r2SCAN+D4 gives hexagonal KInO2 (P63/mmc) (biaxially strained by -1% in the (11-20) plane) an ε(0) of 9.2.
WC gives tetragonal WPtAl (P4/nmm) a density of states within about 0.2 eV of the Fermi energy of 0.424 states/eV per atom.